transition-state theory on r2SCAN+rVV10 predicts that the reaction O-H* + HfCp(OMe)3 → O-Hf(C5H5)(OMe)2* + MeOH (HfCp(OMe)3 = (cyclopentadienyl)trimethoxohafnium) at a full inhibitor layer of aniline (bound by aniline + OH* → C6H6N* + H2O; 4.2 per nm²) on amorphous HfO₂ with 6.7 OH/nm² (at a gas pressure of 10 Pa, in a 1.19 nm² simulation cell) (remark: not checked against measurements; a surface atom is drawn up, over an unknown barrier; an unconfirmed saddle; one patch of a glass that a learned potential made; with estimated vibrations) has a lg(A/s⁻¹) for the forward reaction of the adsorbed reactant, T = 250 °C of 7.3 and a log10 of the rate constant from the adsorbed state in s⁻¹ at 250 °C of -14.1.
transition-state theory on r2SCAN+rVV10 predicts that the reaction RuCpEt(CO)2 → Ru(C5H5)Et(CO)* + CO* (RuCpEt(CO)2 = dicarbonyl(cyclopentadienyl)(ethyl)ruthenium) at a full inhibitor layer of butanethiol (bound by BuSH → C4H9S* + ½ H2; 5.6 per nm²), less one molecule per cell, on pristine (100) surface of TiN (at a gas pressure of 10 Pa, in a 1.78 nm² simulation cell) (remark: not checked against measurements; a higher saddle may lie on the way; a spectator ligand has slipped on or left its metal; an unconfirmed saddle; its electronic state is in doubt; the inhibitors move aside, over an unknown barrier; the reference layer relaxed to a lower form; with estimated vibrations) has a lg(A/s⁻¹) for the forward reaction of the adsorbed reactant, T = 250 °C of 12.0 and a log10 of the rate constant from the adsorbed state in s⁻¹ at 250 °C of -15.5.
transition-state theory on r2SCAN+rVV10 gives the reaction [C4H9S]* + Ru(PhEt)(Et-chd) → [C4H9S]Ru(PhEt)* + Et-chd (Ru(PhEt)(Et-chd) = (1-ethyl-1,4-cyclohexadiene)(ethylbenzene)ruthenium) at a full inhibitor layer of butanethiol (bound by BuSH → C4H9S* + ½ H2; 6.1 per nm²) on pristine Cu(111) (at a gas pressure of 10 Pa, in a 1.48 nm² simulation cell) (remark: not checked against measurements; from a constrained structure, not a true saddle; its electronic state is in doubt; with estimated vibrations) a lg(A/s⁻¹) for the forward reaction of the adsorbed reactant, T = 250 °C of 15.9 and a log10 of the rate constant from the adsorbed state in s⁻¹ at 250 °C of -57.8.
transition-state theory on r2SCAN+rVV10 predicts that the reaction HfCp2Me2 → Hf(C5H5)Me2* + C5H5* (HfCp2Me2 = bis(cyclopentadienyl)dimethylhafnium) at a full inhibitor layer of acetic acid (bound by AcOH → C2H3O2* + ½ H2; 7.6 per nm²), less one molecule per cell, on pristine Ru(0001) (at a gas pressure of 10 Pa, in a 1.57 nm² simulation cell) (remark: not checked against measurements; a surface atom is drawn up, over an unknown barrier; from a constrained structure, not a true saddle; with estimated vibrations) has a lg(A/s⁻¹) for the forward reaction of the adsorbed reactant, T = 250 °C of 10.6 and a log10 of the rate constant from the adsorbed state in s⁻¹ at 250 °C of -48.2.
transition-state theory on r2SCAN+rVV10 gives the reaction Mo(cht)(CO)3 → C10H7MoO3* + H* (by C-H scission; Mo(cht)(CO)3 = tricarbonyl(cycloheptatriene)molybdenum) at a full inhibitor layer of ethanol (bound by EtOH → C2H5O* + ½ H2; 6.7 per nm²), less one molecule per cell, on pristine W(110) (at a gas pressure of 10 Pa, in a 1.48 nm² simulation cell) (remark: not checked against measurements; an unconfirmed saddle; the inhibitors move aside, over an unknown barrier; the reference layer relaxed to a lower form; with estimated vibrations) a lg(A/s⁻¹) for the forward reaction of the adsorbed reactant, T = 250 °C of 9.4.